At the OFR2 level, NiSi (space group C2/m) shows a density of states within about 0.2 eV of the Fermi level of 0.306 states/eV per atom and a mean Fermi velocity of 6.584 10⁵ m/s. According to DFT-HSE06, a neutral Ga vacancy in LaNiGa (space group P63/mmc) (24-atom cell, from the pure elements) (remark: doubtful: it includes the strain energy of another functional's geometry) has a formation energy of 1.59 eV. According to PBE0, 2H-BaNiO3 (space group P63/mmc) has a calculated widest gap near the Fermi level of 4.096 eV and a calculated gap between filled and empty levels of 4.096 eV. According to DFT-HSE06, the (11-20) face of RbGaPH (space group P3m1) (5.9 Å thick) has a surface energy of 0.39 J/m2. According to LDA+U, Ga incorporated on the Si sublattice in GdRu<sub>2</sub>Si<sub>2</sub> (space group I4/mmm) (25% Ga substitution) has a density of states within about 0.4 eV of the Fermi level of 0.546 states/eV per atom, a spin polarisation near the Fermi level of 1.02 %, a net spin moment of the cell of 14.43 μB and a largest spin moment on one atom of 6.936 μB. At the r2SCAN+D3(BJ) level, a nanosheet of Ga<sub>6</sub>Se<sub>5</sub>S (space group Cm) (2L) (remark: doubtful) shows an electron effective mass of 0.19 m_e. According to DFT-PBEsol, Mg<sub>3</sub>PdCu (space group Cmcm) has a formation energy of -0.31 eV/atom. According to DFT-HSE06, the (110) surface of Mg3Sc4Ru (space group P4/mmm) (6.8 Å film) has a work function of 3.42 eV.